We ran r²SCAN+U shifted to the HSE06 gap on LiPdCrO4 (Imma, No. 74) and found that its index of refraction along a at a wavelength of 589 nm is 2.49, its real part of the refractive index for E ∥ b at 589 nm is 2.68 and its refractive index n in the crystallographic c direction at λ = 589 nm is 2.67.

We ran DFT (r2SCAN) on MnRh3Al2 (P-3m1) and found that its resistivity–mean free path product along the worst axis is 19.6 ×10⁻¹⁶ Ω m² and its degree of spin polarization of the current is 6 %.

We ran DFT (r2SCAN) on Ca3Cu2Al7 (R-3m, No. 166) and found that its density of states at the Fermi level is 0.36 per eV per atom.

We ran DFT (r2SCAN) on TaNb12Sb3 (Pmmm) and found that its Ta-site Vzz is -5.24 ×10²¹ V/m², its EFG asymmetry parameter η at the Ta site is 0.15, its magnitude of the Ta quadrupole coupling constant is 402 MHz and its highest ν_NQR(Ta) is 85.9 MHz.

We ran r²SCAN+rVV10 on SrLaCuTe3 (Cmcm) (remark: elastically unstable) and found that its ρ is 5.90 g/cm³.

When Mg5Cu6Zn (Immm) is calculated with DFT (r2SCAN), the interband ε2 at 0.5 eV is 108, the interband ε2 at 0.75 eV is 34, the interband ε2 at 1 eV is 17, the interband ε2 at 1.25 eV is 11, the interband ε2 at 1.5 eV is 11 and the interband ε2 at 2 eV is 21.

We ran r²SCAN+rVV10 on Ga6SnTe10 (C2) and found that its electron effective mass m* is 0.47 m_e.

When orthorhombic manganese orthovanadate is calculated with r²SCAN+U, the 3d orbital population per Mn atom (occupied states) is 5.1, the Mn 3d-band center vs. VBM (occupied states) is -2.74 eV, the 3d orbital population per V atom (occupied states) is 2.9, the V 3d-band center vs. VBM (occupied states) is -4.59 eV, the 2p orbital population per O atom (occupied states) is 5.0 and the O 2p-band center vs. VBM (occupied states) is -3.95 eV.